Computed values

Calculations on germanium at the zinc position in zinc blende ZnS in F-43m, no. 216 (μ_tot(q = +2) = 0 μB, μ_tot(q = +1) = 1 μB) with DD-r²SCAN + one-dimensional multiphonon theory with HSE06 coupling (remark: from an extrapolated curve; other routes probably dominate; such values missed their lab check badly, and real capture can be far faster) yield a σn(T = 300 K) for direct multiphonon capture of an electron at a defect of charge +2 of 2e-18 cm². With RPBE ΔSCF on r²SCAN+rVV10 geometries, we obtain for a surface W atom (bonded to H and 10 W; level with the adsorbate-free surface's top heavy atom; one of 3 alike) beside the adsorbed product of the step Me* → CH2* + H* (earlier: Me is adsorbed alone) on bare W(110) surface (adsorption density 0.88 nm⁻²) (remark: its lab check passed, but had no case like this; the product may have lower forms) a W 4f7/2 binding energy (referenced to the Fermi level, calibrated to one measured line) of 31.23 eV and a W 4f7/2 relative binding energy (substrate line set to zero) of -0.16 eV.